With r2SCAN, we obtain for Sc₂NbCo₂ (#71) (remark: the magnetic order is undecided) a net magnetization of 0.00 Bohr magnetons per atom. Calculations on BiAuO₂ (#11) with r2SCAN yield a net magnetization of 0.00 Bohr magnetons per atom.